{"compound": "reaction Ni(EtCp)2(g) + 37 O3(g) → Ni(s) + 14 CO2(g) + 37 O2(g) + 9 H2O(g)", "method": "rev-vdW-DF2", "remark": "this method missed its lab check, putting depositions too far uphill", "electronic reaction energy [eV]": -125.66, "reaction free energy with each gas at 1 bar (200 °C) [eV]": -140.09, "reaction free energy with each gas at 1 bar (300 °C) [eV]": -143.23, "reaction free energy with each gas at 1 bar (400 °C) [eV]": -146.29}
{"compound": "the reaction Zr(CH3O)(MeCp)2(CH3)(g) + 4 SiH3Cl(g) → ZrSi2(s) + MeCpH(g) + cyclo[C(CH2)CHCHCHCH](g) + 2 SiCl2(g) + 1/2 C2H4(g) + HCHO(g) + 7 H2(g)", "system": "MeCpH: 1-methylcyclopentadiene", "method": "rev-vdW-DF2", "remark": "this method missed its lab check, putting depositions too far uphill", "electronic reaction energy [eV]": 6.83, "reaction free energy with each gas at 1 bar (200 °C) [eV]": 1.55, "reaction free energy with each gas at 1 bar (300 °C) [eV]": 0.59, "reaction free energy with each gas at 1 bar (400 °C) [eV]": -0.36}
{"compound": "reaction Ni(EtCp)2(g) + 2 SiH3N(CH3)2(g) → NiSi2(s) + 2 cyclo[C(CHCH3)CHCHCHCH](g) + 2 HN(CH3)2(g) + 3 H2(g)", "method": "optB88-vdW//rev-vdW-DF2", "remark": "this method missed its lab check, putting depositions too far uphill", "electronic reaction energy [eV]": 0.86, "reaction free energy with each gas at 1 bar (200 °C) [eV]": -1.78, "reaction free energy with each gas at 1 bar (300 °C) [eV]": -2.28, "reaction free energy with each gas at 1 bar (400 °C) [eV]": -2.78}
{"compound": "reaction Co(iPr-amd)2(g) + 4 SiH3Cl(g) → CoSi2(s) + 2 CH3CH(CH3)NCCH2(g) + 2 SiCl2(g) + 2 CH3CN(g) + C2H4(g) + 9 H2(g)", "system": "iPr-amd: N,N'-diisopropylacetamidinate", "method": "optB88-vdW//rev-vdW-DF2", "remark": "this method missed its lab check, putting depositions too far uphill", "electronic reaction energy [eV]": 7.36, "reaction free energy with each gas at 1 bar (200 °C) [eV]": -1.43, "reaction free energy with each gas at 1 bar (300 °C) [eV]": -2.98, "reaction free energy with each gas at 1 bar (400 °C) [eV]": -4.55}
{"compound": "reaction Ir(CH2CHCH2)(CO)3(g) + 7 H2O2(g) → Ir(s) + 3 CO2(g) + 3 CO(g) + 3/2 H2(g) + 8 H2O(g)", "method": "RPBE//rev-vdW-DF2", "remark": "this method missed its lab check, putting depositions too far uphill", "electronic reaction energy [eV]": -20.15, "reaction free energy with each gas at 1 bar (200 °C) [eV]": -25.38, "reaction free energy with each gas at 1 bar (300 °C) [eV]": -26.36, "reaction free energy with each gas at 1 bar (400 °C) [eV]": -27.32}
{"compound": "reaction 2 Ni(PF3)4(g) + 3 AlI3(g) + 9/2 H2(g) → Ni2Al3(s) + 8 PF3(g) + 9 HI(g)", "method": "rev-vdW-DF2", "remark": "this method missed its lab check, putting depositions too far uphill", "electronic reaction energy [eV]": 8.84, "reaction free energy with each gas at 1 bar (200 °C) [eV]": 2.59, "reaction free energy with each gas at 1 bar (300 °C) [eV]": 1.43, "reaction free energy with each gas at 1 bar (400 °C) [eV]": 0.30}
{"compound": "the reaction MoH2Cp2(g) + 2 SiH3CH3(g) → MoSi2(s) + CpH(g) + 7/2 C2H2(g) + 11/2 H2(g)", "method": "optB88-vdW//rev-vdW-DF2", "remark": "this method missed its lab check, putting depositions too far uphill", "electronic reaction energy [eV]": 7.84, "reaction free energy with each gas at 1 bar (200 °C) [eV]": 2.63, "reaction free energy with each gas at 1 bar (300 °C) [eV]": 1.70, "reaction free energy with each gas at 1 bar (400 °C) [eV]": 0.75}
{"compound": "reaction Cu(hfac)(vtms)(g) + 1/2 HCOOH(g) → Cu(s) + Hhfac(g) + vtms(g) + 1/2 CO2(g)", "system": "Hhfac: hexafluoroacetylacetone (enol), hfac: hexafluoroacetylacetonate, vtms: vinyltrimethylsilane, SiC5H12", "method": "RPBE//rev-vdW-DF2", "remark": "this method missed its lab check, putting depositions too far uphill", "electronic reaction energy [eV]": -0.17, "reaction free energy with each gas at 1 bar (200 °C) [eV]": -1.04, "reaction free energy with each gas at 1 bar (300 °C) [eV]": -1.21, "reaction free energy with each gas at 1 bar (400 °C) [eV]": -1.38}
{"compound": "reaction Rh(hfac)(CO)2(g) + 5/3 O3(g) → Rh(s) + 5/2 CF2O(g) + 2 CO2(g) + 5/2 CO(g) + HF(g)", "system": "hfac: hexafluoroacetylacetonate", "method": "RPBE//rev-vdW-DF2", "remark": "this method missed its lab check, putting depositions too far uphill", "electronic reaction energy [eV]": -11.49, "reaction free energy with each gas at 1 bar (200 °C) [eV]": -15.61, "reaction free energy with each gas at 1 bar (300 °C) [eV]": -16.42, "reaction free energy with each gas at 1 bar (400 °C) [eV]": -17.22}
{"compound": "the reaction TiCpCl3(g) + 7/2 SiHCl3(g) + 6 H2(g) → TiSi2(s) + 3/2 SiCl2(g) + 5/2 C2H4(g) + 21/2 HCl(g)", "method": "RPBE//rev-vdW-DF2", "remark": "this method missed its lab check, putting depositions too far uphill", "electronic reaction energy [eV]": 9.77, "reaction free energy with each gas at 1 bar (200 °C) [eV]": 6.76, "reaction free energy with each gas at 1 bar (300 °C) [eV]": 6.09, "reaction free energy with each gas at 1 bar (400 °C) [eV]": 5.44}
{"compound": "reaction Ru(chd)(CO)3(g) + 4/3 O3(g) → Ru(s) + C6H6(g) + 3 CO2(g) + H2O(g)", "system": "chd: 1,3-cyclohexadiene", "method": "rev-vdW-DF2", "remark": "this method missed its lab check, putting depositions too far uphill", "electronic reaction energy [eV]": -11.15, "reaction free energy with each gas at 1 bar (200 °C) [eV]": -12.69, "reaction free energy with each gas at 1 bar (300 °C) [eV]": -13.01, "reaction free energy with each gas at 1 bar (400 °C) [eV]": -13.33}
{"compound": "the reaction 22 TiSi(s) + Ti(CH3)2Cp2(g) → 11 TiSi2(s) + 12 TiC(s) + 8 H2(g)", "method": "rev-vdW-DF2", "remark": "this method missed its lab check, putting depositions too far uphill", "electronic reaction energy [eV]": -6.25, "reaction free energy with each gas at 1 bar (200 °C) [eV]": -11.98, "reaction free energy with each gas at 1 bar (300 °C) [eV]": -12.78, "reaction free energy with each gas at 1 bar (400 °C) [eV]": -13.58}
{"compound": "reaction Pt(acac)2(g) + 3/4 Zn(C2H5)2(g) → Pt(s) + 3/4 Zn(g) + 7/4 Hacac(g) + 15/8 C2H4(g) + 1/2 CO(g)", "system": "Hacac: acetylacetone (enol), acac: acetylacetonate", "method": "optB88-vdW//rev-vdW-DF2", "remark": "this method missed its lab check, putting depositions too far uphill", "electronic reaction energy [eV]": 0.90, "reaction free energy with each gas at 1 bar (200 °C) [eV]": -1.54, "reaction free energy with each gas at 1 bar (300 °C) [eV]": -2.00, "reaction free energy with each gas at 1 bar (400 °C) [eV]": -2.46}
{"compound": "reaction 7/2 [Al(N(CH3)2)3]2(g) + ZrBr4(g) → ZrAl3(s) + 4 Al(N(CH3)2)2Br(g) + 13 CH3NCH2(g) + 13/2 H2(g)", "method": "optB88-vdW//rev-vdW-DF2", "remark": "this method missed its lab check, putting depositions too far uphill", "electronic reaction energy [eV]": 25.71, "reaction free energy with each gas at 1 bar (200 °C) [eV]": 8.54, "reaction free energy with each gas at 1 bar (300 °C) [eV]": 5.49, "reaction free energy with each gas at 1 bar (400 °C) [eV]": 2.42}
{"compound": "reaction 5 Mo(N(CH3)2)4(g) + Si3H8(g) → Mo5Si3(s) + 14 HN(CH3)2(g) + 6 CH3NCH2(g)", "method": "RPBE//rev-vdW-DF2", "remark": "this method missed its lab check, putting depositions too far uphill", "electronic reaction energy [eV]": -7.35, "reaction free energy with each gas at 1 bar (200 °C) [eV]": -17.21, "reaction free energy with each gas at 1 bar (300 °C) [eV]": -19.28, "reaction free energy with each gas at 1 bar (400 °C) [eV]": -21.32}
{"compound": "the reaction 3 WO2Cl2(g) + 2 CH3CH2I(g) → W(s) + 2 WOCl3(g) + 4 CO(g) + 4 H2(g) + 2 HI(g)", "method": "RPBE//rev-vdW-DF2", "remark": "this method missed its lab check, putting depositions too far uphill", "electronic reaction energy [eV]": 10.09, "reaction free energy with each gas at 1 bar (200 °C) [eV]": 4.24, "reaction free energy with each gas at 1 bar (300 °C) [eV]": 3.26, "reaction free energy with each gas at 1 bar (400 °C) [eV]": 2.27}
{"compound": "the reaction HfBr4(g) + 2 SiH4(g) → HfSi2(s) + 2 H2(g) + 4 HBr(g)", "method": "r²SCAN+rVV10//rev-vdW-DF2", "remark": "this method missed its lab check, putting depositions too far uphill", "electronic reaction energy [eV]": 3.73, "reaction free energy with each gas at 1 bar (200 °C) [eV]": 1.98, "reaction free energy with each gas at 1 bar (300 °C) [eV]": 1.65, "reaction free energy with each gas at 1 bar (400 °C) [eV]": 1.31}
{"compound": "reaction 1/2 Ni(s) + CH3CH2I(g) → 1/2 NiI2(s) + 3/4 C(s) + 5/4 CH4(g)", "method": "rev-vdW-DF2", "remark": "not checked against measurements", "electronic reaction energy [eV]": -1.06, "reaction free energy with each gas at 1 bar (200 °C) [eV]": -1.09, "reaction free energy with each gas at 1 bar (300 °C) [eV]": -1.09, "reaction free energy with each gas at 1 bar (400 °C) [eV]": -1.08}
{"compound": "reaction CoCp2(g) + 2 SiHCl3(g) + H2(g) → CoSi(s) + SiCl4(g) + 2 CpH(g) + 2 HCl(g)", "method": "r²SCAN+rVV10//rev-vdW-DF2", "remark": "this method missed its lab check, putting depositions too far uphill", "electronic reaction energy [eV]": 0.28, "reaction free energy with each gas at 1 bar (200 °C) [eV]": -0.22, "reaction free energy with each gas at 1 bar (300 °C) [eV]": -0.34, "reaction free energy with each gas at 1 bar (400 °C) [eV]": -0.46}
{"compound": "the reaction Ni(iPr-amd)2(g) + 3 AlH3(N(CH3)3)(g) → NiAl3(s) + 2 CH3CH(CH3)NC(CH3)NC(CH3)CH3(g) + 3 N(CH3)3(g) + 11/2 H2(g)", "system": "iPr-amd: N,N'-diisopropylacetamidinate", "method": "optB88-vdW//rev-vdW-DF2", "remark": "this method missed its lab check, putting depositions too far uphill", "electronic reaction energy [eV]": -0.17, "reaction free energy with each gas at 1 bar (200 °C) [eV]": -4.85, "reaction free energy with each gas at 1 bar (300 °C) [eV]": -5.72, "reaction free energy with each gas at 1 bar (400 °C) [eV]": -6.60}
{"compound": "reaction 22 TiSi(s) + Ti(N(CH3)2)4(g) → 11 TiSi2(s) + 8 TiC(s) + 4 TiN(s) + 12 H2(g)", "method": "r²SCAN+rVV10//rev-vdW-DF2", "remark": "this method missed its lab check, putting depositions too far uphill", "electronic reaction energy [eV]": -8.14, "reaction free energy with each gas at 1 bar (200 °C) [eV]": -16.77, "reaction free energy with each gas at 1 bar (300 °C) [eV]": -17.99, "reaction free energy with each gas at 1 bar (400 °C) [eV]": -19.24}
{"compound": "reaction 1/3 Pt(s) + CH3CH2I(g) → 1/3 PtI3(s) + 3/4 C(s) + 5/4 CH4(g)", "method": "optB88-vdW//rev-vdW-DF2", "remark": "not checked against measurements", "electronic reaction energy [eV]": -1.16, "reaction free energy with each gas at 1 bar (200 °C) [eV]": -1.17, "reaction free energy with each gas at 1 bar (300 °C) [eV]": -1.17, "reaction free energy with each gas at 1 bar (400 °C) [eV]": -1.16}
{"compound": "the reaction 5 HfSi(s) + Si2Cl6(g) → 7/2 HfSi2(s) + 3/2 HfCl4(g)", "method": "optB88-vdW//rev-vdW-DF2", "remark": "this method missed its lab check, putting depositions too far uphill", "electronic reaction energy [eV]": -1.95, "reaction free energy with each gas at 1 bar (200 °C) [eV]": -2.48, "reaction free energy with each gas at 1 bar (300 °C) [eV]": -2.58, "reaction free energy with each gas at 1 bar (400 °C) [eV]": -2.67}
{"compound": "reaction 5 TiCpCl3(g) + 21 SiH3Cl(g) → Ti5Si3(s) + 5 CpH(g) + 18 SiH2Cl2(g) + 11 H2(g)", "method": "optB88-vdW//rev-vdW-DF2", "remark": "this method missed its lab check, putting depositions too far uphill", "electronic reaction energy [eV]": 5.99, "reaction free energy with each gas at 1 bar (200 °C) [eV]": 1.59, "reaction free energy with each gas at 1 bar (300 °C) [eV]": 0.71, "reaction free energy with each gas at 1 bar (400 °C) [eV]": -0.16}
{"compound": "the reaction Co(tmeda)Cl2(g) + CH3CH2OH(g) → Co(s) + tmeda(g) + CH3CHO(g) + 2 HCl(g)", "system": "tmeda: tetramethylethylenediamine", "method": "optB88-vdW//rev-vdW-DF2", "remark": "this method missed its lab check, putting depositions too far uphill", "electronic reaction energy [eV]": 1.73, "reaction free energy with each gas at 1 bar (200 °C) [eV]": 0.04, "reaction free energy with each gas at 1 bar (300 °C) [eV]": -0.24, "reaction free energy with each gas at 1 bar (400 °C) [eV]": -0.52}
{"compound": "Mo(C6H6)2/H2O process for Mo, Mo(C6H6)2(g) + 24 H2O(g) → Mo(s) + 12 CO2(g) + 30 H2(g)", "method": "rev-vdW-DF2", "remark": "this method missed its lab check, putting depositions too far uphill", "electronic reaction energy [eV]": 9.60, "reaction free energy with each gas at 1 bar (200 °C) [eV]": -4.23, "reaction free energy with each gas at 1 bar (300 °C) [eV]": -6.03, "reaction free energy with each gas at 1 bar (400 °C) [eV]": -7.91}
{"compound": "the reaction Ti(N(CH3)2)3Cp(g) + 11 AlH(CH3)2(g) → TiAl(s) + 10 Al(CH3)3(g) + 3 HCN(g) + 7/2 H2(g)", "method": "r²SCAN+rVV10//rev-vdW-DF2", "remark": "this method missed its lab check, putting depositions too far uphill", "electronic reaction energy [eV]": -0.56, "reaction free energy with each gas at 1 bar (200 °C) [eV]": -3.90, "reaction free energy with each gas at 1 bar (300 °C) [eV]": -4.58, "reaction free energy with each gas at 1 bar (400 °C) [eV]": -5.26}
{"compound": "reaction Ru(chd)(CO)3(g) + AlH(CH3)2(g) → RuAl(s) + 1/2 chd(g) + 1/2 C6H6(g) + 3 CO(g) + 2 CH4(g)", "system": "chd: 1,3-cyclohexadiene", "method": "rev-vdW-DF2", "remark": "this method missed its lab check, putting depositions too far uphill", "electronic reaction energy [eV]": -0.35, "reaction free energy with each gas at 1 bar (200 °C) [eV]": -2.81, "reaction free energy with each gas at 1 bar (300 °C) [eV]": -3.30, "reaction free energy with each gas at 1 bar (400 °C) [eV]": -3.78}
{"compound": "reaction HfCp2Cl2(g) + SiHCl3(g) + 7 H2(g) → HfSi(s) + 5 C2H4(g) + 5 HCl(g)", "method": "rev-vdW-DF2", "remark": "this method missed its lab check, putting depositions too far uphill", "electronic reaction energy [eV]": 5.64, "reaction free energy with each gas at 1 bar (200 °C) [eV]": 4.68, "reaction free energy with each gas at 1 bar (300 °C) [eV]": 4.35, "reaction free energy with each gas at 1 bar (400 °C) [eV]": 4.05}
{"compound": "reaction Ni(Me-amd)2(g) + 2 Al(CH3)3(g) → NiAl(s) + Al(Me-amd)(CH3)2(g) + CH3NC(CH3)NCH2(g) + 1/2 H2(g) + 4 CH3(g)", "system": "Me-amd: N,N'-dimethylacetamidinate", "method": "optB88-vdW//rev-vdW-DF2", "remark": "this method missed its lab check, putting depositions too far uphill", "electronic reaction energy [eV]": 4.80, "reaction free energy with each gas at 1 bar (200 °C) [eV]": 2.12, "reaction free energy with each gas at 1 bar (300 °C) [eV]": 1.66, "reaction free energy with each gas at 1 bar (400 °C) [eV]": 1.20}
{"compound": "reaction Ti(CH3)2Cp2(g) + 1/3 Si3H8(g) → TiSi(s) + 16/7 CpH(g) + 4/3 H2(g) + 4/7 CH4(g)", "method": "optB88-vdW//rev-vdW-DF2", "remark": "this method missed its lab check, putting depositions too far uphill", "electronic reaction energy [eV]": 0.72, "reaction free energy with each gas at 1 bar (200 °C) [eV]": -1.17, "reaction free energy with each gas at 1 bar (300 °C) [eV]": -1.53, "reaction free energy with each gas at 1 bar (400 °C) [eV]": -1.89}
{"compound": "the reaction W((CH3)3CN)2(N(CH3)2)2(g) + 5/2 SiH3Cl(g) → WSi2(s) + 2 CH3C(CH2)CH3(g) + 2 CH3NCH2(g) + 1/2 SiCl2(g) + 2 H2(g) + 3/2 HCl(g) + 2 NH3(g)", "method": "r²SCAN+rVV10//rev-vdW-DF2", "remark": "this method missed its lab check, putting depositions too far uphill", "electronic reaction energy [eV]": 3.45, "reaction free energy with each gas at 1 bar (200 °C) [eV]": -1.25, "reaction free energy with each gas at 1 bar (300 °C) [eV]": -2.17, "reaction free energy with each gas at 1 bar (400 °C) [eV]": -3.08}